Simulation summary

Within r2SCAN on HSE06 geometries, a pair made of gallium incorporated on the zirconium sublattice and fluorine incorporated on the oxygen sublattice in monoclinic zirconia (No. 14) (charge +1, spin 1/2, on the O site with 3 Zr at a mean 2.09 Å, about C1 symmetry, nucleus: O with 3 Zr at 2.04 to 2.19 Å, 2.8 Å from the atom with the most spin) (remark: a lower, rearranged state exists; in a test radical the isotropic part was over 25% off the all-electron value) is found to have an isotropic ¹⁷O hyperfine coupling a of -8.48 MHz and an axial ¹⁷O hyperfine coupling b (A∥ = a + 2b) of -7.53 MHz.

interstitial B at the coincidence interface of NiAl(110) with O-terminated α-quartz SiO2(0001) (one solute atom per 1.74 nm², matched at 15:8 surface cells, rotated by 30°, SiO2 strained by 2.9% and 0.8%) was studied in RPBE (remark: the same calculation in r2SCAN missed its lab check; an idealized interface, with no sites tried inside the SiO2; the partner has distorted; may depend strongly on the coverage; on the faces it's nearly two separate defects; the fracture surfaces are metastable; the conductor would break within itself first; the bare oxygen-rich face may have a lower form), where its Rice-Wang change in the work of separation per solute atom (negative if embrittling) (solute on the NiAl fracture surface) equals 0.32 eV.

interstitial H in amorphous In-Hf oxide (In:Hf = 5:1) (155-atom sample no. 6) was studied in HSE06 (relaxed in HSE06) (remark: a learned potential made the glass; not checked against measurements; the RPA puts such levels lower in energy), where its transition level below conduction band (+1/-1, between each charge's most stable site, counting only the hydride at -1) equals -1.09 eV and its transition level below conduction band (+1/-1, between each charge's most stable site) equals -0.72 eV.

Within r2SCAN+rVV10, a free-standing (100) film of 8 cation layers cut from tetragonal (P42/nmc) Hf0.5Zr0.5O2 (indexed on a 3.6 × 3.6 × 5.2 Å cell, Hf and Zr in alternate planes, with 1 HF taken up on each face per 37 Å² cell) (remark: not checked against measurements; it may have no barrier to the lower form; only metastable) is found to have a mean cation Bader charge in cation layer 1 (counted from the surface, mean of both faces) of 2.65 e, a mean cation Bader charge in cation layer 2 (counted from the surface, mean of both faces) of 2.68 e, a mean cation Bader charge in cation layer 3 (counted from the surface, mean of both faces) of 2.67 e and a mean cation Bader charge in cation layer 4 (counted from the surface, mean of both faces) of 2.68 e.

Within HSE06 (relaxed in HSE06), interstitial O in non-crystalline In-Zn oxide of metal ratio In:Zn = 1:3 (at a site where it rests at charge 0 as a peroxide ion, with O bonded to Zn at 1.94 Å, Zn at 2.08 Å, Zn at 2.15 Å, and O bonded to Zn at 1.99 Å, Zn at 2.14 Å, Zn at 2.29 Å, Fermi level at the conduction band minimum, against ½O2) (remark: a learned potential made the glass; not checked against measurements, and a related check on crystals missed; one site in one model; includes a lasting rearrangement of the glass; a lower form of another sort isn't counted) is found to have a formation energy (charge -1) of 0.94 eV.

Si:Be (Fd-3m, [Be] = 3.9×10²⁰ cm⁻³, 0.781% of Si sites) (neutral dopants in a periodic supercell, undoped r2SCAN lattice parameters, without SOC) was studied in LAK on r2SCAN geometries (remark: the same calculation in HSE06 missed its lab check), where its calculated change in the band gap on doping (between the host-like band edges) equals -0.106 eV.

An O atom (bonded to 1 In and 3 Zn; 3.78 Å from the defect) at interstitial H (charge -1; as a hydroxyl; nearest metals Zn at 2.5 Å, Zn at 2.5 Å, Zn at 2.5 Å, Zn at 2.8 Å and Ga at 3.2 Å) in amorphous indium gallium zinc oxide with an atomic ratio of In:Ga:Zn = 1:1:4 was studied in r2SCAN (remark: such values missed their lab check; a learned potential made the glass; it may ionize in a larger cell; metals trap two of the electrons, and in HSE06 such forms are almost never as stable as charge +1), where its quadrupole coupling C_Q of ¹⁷O equals 1.69 MHz and its field-gradient asymmetry η equals 0.31.

A surface Rh atom (bonded to 9 Rh, and to N of the adsorbate; 0.1 Å above the adsorbate-free surface's top heavy atom; one of 3 alike) beside the adsorbed product of the step NMe2* → NMe* + CH3* (earlier: NMe2 is adsorbed alone) on Rh(111) (clean surface) (surface coverage 1.01 nm⁻²) was studied in r2SCAN on r2SCAN+rVV10 geometries (remark: the product may have lower forms), where its Bader charge of Rh (ground state) equals 0.14 e, its Bader charge of Rh (with the core hole, counting its charge) equals 0.01 e and its range of the initial-state Rh 3d5/2 shifts over the like atoms (highest less lowest) equals 0.07 eV.

Within rev-vdW-DF2, atomic O on the Ni-terminated δ-Ni2Si(100) surface (axes b < a < c, 1.9 O atoms/nm², most stable site) is found to have a height of O above the clean surface's top atoms of 0.88 Å, a distance from O to the nearest Si of 1.64 Å, a distance from O to the nearest Ni of 1.86 Å and a Bader charge of O of -1.26 e.

The band of the Si-H stretch of SiH2 bonded to two Ge (the higher in wavenumber of 2 such; one mode per cell) at the reacting site before the step Cl* + H* → HCl(g) (with both atoms from the first of two neighbouring top atoms that aren't dimerised (SiH-Cl and SiH-H); each site atom also has an outer H) on otherwise H-covered Ge(001)-2×1, with its top layer of Si (2.6 nm² surface cell) was studied in r2SCAN+rVV10 (remark: not checked against measurements), where its infrared intensity (per cell, field normal to the surface) equals 6.1 km/mol.

Within RPBE//rev-vdW-DF2, H loss from Si₃H₈* to give SiH₃SiH₂SiH₂* and H* on the Si-terminated (110) facet of Mo₃Si already carrying 14.8 F adatoms per nm² (supercell area of 1.35 nm²) (remark: the layer has a lower arrangement that the search missed; the surface itself rearranges; counts from the reactant's rearranged layer; the top may be too high, as its layer is in a higher form than the reactant's; may include a further rebuilding of the surface; any barrier to entering the layer is left out) is found to have an energy of the transition state relative to the gas-phase reactant of 1.58 eV.

Within r2SCAN ΔSCF on HSE06 geometries, a Si atom (bonded to 1 O at 1.62 Å and 3 Si at 2.31 to 2.32 Å; bonded to the added O; 8.7 Å into the Si from the other interface) at interstitial O (charge 0; 8.1 Å into the Si from the interface) in a stack of 1.5% biaxially compressed SiO₂/Si(001) (remark: atoms' shifts narrowly missed their lab check; one small model of the interface; the frozen core made Si's shifts 12% too large in test molecules) is found to have a core-level Si 2p binding-energy shift (relative to the same atom without the defect) of 0.57 eV.

A pair made of a carbon vacancy and a silicon antisite on the carbon site in 4H-silicon carbide (No. 186) (on two quasi-cubic C lattice sites, total spin moment 0 μB in the +2 charge state and 1 μB in the +1 charge state) was studied in HISS (remark: such values missed their lab check), where its relaxation energy (charge +2, from the geometry of charge +1) equals 0.64 eV, its Huang Rhys factor (charge +2, from the geometry of charge +1) equals 16, its effective phonon energy (charge +2, along the +2/+1 configuration coordinate) equals 36 meV, its relaxation energy (charge +1, from the geometry of charge +2) equals 0.57 eV, its Huang Rhys factor (charge +1, from the geometry of charge +2) equals 14 and its effective phonon energy (charge +1, along the +2/+1 configuration coordinate) equals 36 meV.

A surface Ga atom (bonded to 3 N, and to F of the adsorbate; 0.2 Å below the adsorbate-free surface's top heavy atom) beside reacted hexafluoroacetylacetone (enol) (split into C5HF6O2 (on Ga and N) and H (on N)) on GaN(101̄0) (clean surface) (surface coverage 1.01 nm⁻²) was studied in r2SCAN ΔSCF on r2SCAN+rVV10 geometries (remark: its lab check passed, but had no case like this; other products may be lower), where its core-level Ga 2p3/2 binding-energy shift (relative to the substrate's own line) equals 1.39 eV, its initial-state part of the Ga 2p3/2 shift (relative to the substrate's own line) equals 1.15 eV and its final-state (screening) part of the Ga 2p3/2 shift (relative to the substrate's own line) equals 0.24 eV.

the product complex of the gas-phase abstraction Ti(N(CH3)2)2Cl2 + NH2 → Ti(CH3NCH2)(N(CH3)2)Cl2 + NH3 (doublet) was studied in r2SCAN-D4//ωB97X-D3(BJ) (remark: not checked against measurements), where its enthalpy at 298 K relative to the separated reactants equals -112.3 kJ/mol.

the gas-phase abstraction Mo((CH3)3CN)2Cl2 + OH → Mo(CH3C(CH2)(CH3)N)((CH3)3CN)Cl2 + H2O was studied in PBE0-D3(BJ)//ωB97X-D3(BJ) (remark: the same calculation in ωB97M-V missed its lab check on transition metals' reaction enthalpies; a species has a lower, rearranged form), where its reaction enthalpy at 298 K equals -64.0 kJ/mol.

Within DD-RSH-CAM, arsenic incorporated on the aluminum sublattice in ordered Ga₀.₅Al₀.₅Sb (No. 115) (atomically ordered alloy) is found to have a zero phonon line (hole capture at charge 0) of 0.60 eV, a relaxation energy (hole capture at charge 0) of 0.09 eV, an emission peak if radiative (hole capture at charge 0) of 0.52 eV and an emission width at 300 K (hole capture at charge 0) of 0.16 eV.

Within PBEsol, the band of the scissor of NH2 bonded to Si (one mode per cell) at the reacting site before the step N-H* + N-HfCl3* → (N)2HfCl2* + HCl (earlier: HfCl4 binds at N-H and loses Cl as HCl) on β-phase Si₃N₄ (0001) surface with areal densities of 6.0 NH₂/nm² and 6.0 NH/nm² (1.5 nm² surface cell) (remark: not checked against measurements) is found to have an infrared intensity (per cell, field normal to the surface) of 25 km/mol.

The reaction P-O + HBr → P-Br + H-O of one molecule with one P-O bond in phosphosilicate glass with one P to eight Si (modelled as Si32P4O74) (at one 1.54 Å bond picked as typical, with the attacked P bonded to 4 O, and the leaving O to 1 P and 1 Si at an angle of 157° to the bond, at the transition state) was studied in r2SCAN+rVV10 (remark: the glass is a bond-switching model), where its distance from the attacked P to the leaving O equals 1.80 Å, its distance from the attacked P to the molecule's Br equals 2.76 Å, its distance from the molecule's Br to the transferred H equals 2.01 Å and its distance from the leaving O to the transferred H equals 1.01 Å.

A Zn atom (bonded to 4 O; 2.48 Å from the defect) at interstitial H (charge +1; as a hydroxyl; nearest metals Zn at 2.3 Å, Zn at 2.5 Å, Zn at 2.5 Å, Zn at 2.6 Å and Ga at 2.8 Å) in amorphous indium gallium zinc oxide with an atomic ratio of In:Ga:Zn = 2:1:3 was studied in r2SCAN (remark: such values missed their lab check; a learned potential made the glass), where its quadrupole coupling C_Q of ⁶⁷Zn equals 26.6 MHz and its field-gradient asymmetry η equals 0.50.

Strontium incorporated on the aluminum sublattice in yttrium aluminum garnet (YAG) (at the 16a Wyckoff position with 6 O nearest neighbours, average distance 1.92 Å) was studied in HSE06, where its distance from the Sr atom to its nearest neighbour, O (charge +1) equals 2.30 Å, its displacement of the Sr atom from the lattice site (charge +1) equals 0.26 Å, its distance from the Sr atom to its nearest neighbour, O (charge -1) equals 2.30 Å and its displacement of the Sr atom from the lattice site (charge -1) equals 0.00 Å.

An O atom (neighbours Ga at 1.86 Å (which has 4 O), In at 2.18 Å (5 O), In at 2.41 Å (5 O), In at 2.42 Å (6 O); 2.45 Å from the defect) at interstitial H (charge -1; as H on metal; nearest metals In at 1.9 Å, In at 2.1 Å, Ga at 2.3 Å, Ga at 2.6 Å and In at 2.8 Å) in amorphous indium gallium zinc oxide with an atomic ratio of In:Ga:Zn = 10:1:1 was studied in HSE06 ΔSCF on r2SCAN geometries (remark: not checked against measurements; a learned potential made the glass; usually not the lowest form at this charge; without the cell's charged background, about 0.2 eV higher per unit of positive charge), where its core-level O 1s binding-energy shift (relative to its element's mean in the defect-free film) equals 0.33 eV.

A pair made of nitrogen incorporated on the oxygen sublattice and nitrogen incorporated on the oxygen sublattice in MgO (magnesium oxide) (charge +1, spin 1/2, about D2h symmetry, nucleus: Mg with 4 O at 1.95 to 2.20 Å and 2 N at 1.97 Å, 1.97 Å from the atom with the most spin, mean of 2 alike) was studied in r2SCAN on HSE06 geometries (remark: this charge is never the stable one), where its quadrupole coupling eQVzz/h of ²⁵Mg equals 16.6 MHz and its net spin on the atom (in its Voronoi cell) equals -0.003 electrons.

the aqueous cleavage of the Si-O bond of Si-OH at a corner of the cube Si8O12, whose other corners bear H (a cluster model of SiO2) by water (associative route in pure H₂O, 3 explicit waters in addition to the reactants) was studied in B3LYP-D4/C-PCM (remark: this method missed its lab check), where its Gibbs energy rise at 25 °C (between the two points that set ωB97M-V's barrier) equals 95.0 kJ/mol.